formula; case; theory; remark; result
a free-standing (001) film of 6 cation layers cut from θ (C2/m) Al2O3; indexed on a 11.8 × 2.9 × 5.6 Å cell, 2×1 cell, with 1 × (O replaced by 2 F) on each face per 34 Å² cell; r²SCAN+rVV10; not checked against measurements; "average metal–oxygen bond distance for surface O bonded to 4 cations 1.94 Å; average Bader charge of surface O_4c -1.68 e"
interstitial N at the coincidence interface of tetragonal MoSi2(110) with two sheets of graphene; one solute in every 0.71 nm², 4:13 surface cells coincident, 13.9° twist, graphene lattice strained by 2.1% and 1.8%; rev-vdW-DF2; "the same calculation in r2SCAN missed its lab check; an idealized interface, with no sites tried inside the graphene"; Rice–Wang ΔW_sep per solute atom (solute on the graphene fracture surface, < 0 if embrittling) 5.36 eV
fluorinated rutile SnO2 (110) facet with 9.3 × 10¹⁴ F atoms/cm²; ligand transfer F* + SiCl4 → Cl* + SiFCl3, which hands Cl to a top Sn atom (originally bonded to 5 O and 1 F), in-plane supercell area: 1.29 nm2; RPBE//r²SCAN+rVV10; "not checked against measurements; sensitive to the slab's thickness"; "adsorption energy before reaction (negative if bound) 0.29 eV; ΔE (separated reactants → separated products) -0.54 eV; reaction energy before product desorption, relative to the separated reactants -0.29 eV; energy to desorb the gaseous product -0.25 eV"
gas-phase dissociative electron attachment e⁻ + InMe2(OMe) → InMe(OMe)⁻ + CH3; -; CCSD(T)//ωB97X-D3(BJ); not checked against measurements; thermodynamic threshold energy at 0 K 0.86 eV
fluorite CoSi2(110) with 8.3 O atoms per nm², deposited at random and annealed; mean of 2 realizations, slab cross-section 120 Å²; PBEsol + Boltzmann transport; "the same calculation in r2SCAN missed its lab check on pure metals; the bare face reconstructs in this cell"; "surface diffuseness 1 − p (0 = fully specular) 0.829; Δρ·d per surface, thick-film limit, averaged over current directions 14.07 μΩ cm nm; thickness-normalized surface resistivity contribution, Δρ·t per surface, thick film, [1-10] current direction 15.09 μΩ cm nm; thickness-normalized surface resistivity contribution, Δρ·t per surface, thick film, [001] current direction 13.05 μΩ cm nm"
amorphous Si3N4 surface with 4.3 NH2 nm⁻² and 4.3 NH nm⁻²; (dimethylamino)trimethylsilane adsorbed, at a gas pressure of 10 Pa, in a 1.16 nm² simulation cell; transition-state theory on rev-vdW-DF2//r²SCAN+rVV10; "not checked against measurements; one patch of a glass that a learned potential made; the slab has a lower form"; log10(equilibrium coverage) of the molecularly adsorbed species at 250 °C, as a fraction of sites and with reactions neglected -8.4
the aqueous cleavage of the Hf-O bond of Hf(OH)3-OSi(OH)3 (a cluster model of a silicate of Hf) by HF; 3 further explicit waters, etchant at 1 mol/L, a path on which the metal first binds the new group; r²SCAN-D4/SMD//B3LYP-D4; "this method missed its lab check; the metal has fewer neighbors than in many solids, so may react far more easily than its film; the metal may hold too few waters; ωB97M-V's barriers on metals are below measured ones; forms with a further bridge, which can be much lower, were left out"; "effective activation Gibbs energy at 25 °C (maximum rise above the lowest preceding minimum, reactants included) 56.5 kJ mol⁻¹; common logarithm of the transition-state theory (TST) rate per bond per second in 1 molar etchant at 25 °C 2.9"
the gas-phase dissociative electron attachment e⁻ + Ni(PH3) → Ni⁻ + PH3; -; ωB97M-V//ωB97X-D3(BJ); "not checked against measurements; unsure, as CCSD(T) disagrees; the double hybrid and the other functionals disagree"; thermodynamic threshold energy at 0 K -0.31 eV